EAM (force field) predicts that CoNi4Cu5 in P-6m2 has an elastic stiffness coefficient c44 of 47.59 GPa, a Poisson's ratio (Voigt–Reuss–Hill average) of 0.285, an isotropic aggregate VP of 4.942 km/s, a transverse sound velocity vt of the polycrystalline aggregate of 2.708 km/s and a Debye temperature from elastic constants of 398.1 K.

rigid-ion Morse (force field) predicts that ordered Sn₀.₅Si₀.₅O₂ in F4̄3m has a V/N of 22.5 A^3/atom.